Calculated properties

Sc5Ag4In [P4/mmm], +1.5% biaxial strain in the (001) plane
functional: PBEsol
volume: 20.0 Å³ per atom

Sr3PbH2 [Cmcm]
functional: PET-OMat-S (machine-learned potential)
volume: 27.8 Å³ per atom